Calculated properties

When La2Pt2Sn in P4/mbm is calculated with r2SCAN, the heat of formation is -1.19 eV atom⁻¹.
When SnRu₄Ti₃ in Pmmm is calculated with r2SCAN, the average interband ε₂ between 800 and 2500 nm is 19.